At the r2SCAN molecular dynamics level, one impact of a neutral 25 eV F atom on free-standing SLG (normal incidence, aim line 1.10 Å off one topmost C and 1.11 Å off a second topmost C, 0 K) (remark: one trajectory, not a mean) shows a closest approach of the projectile to any C atom of 1.30 Å and a greatest recoil energy of any of the slab's C atoms of 3.50 eV.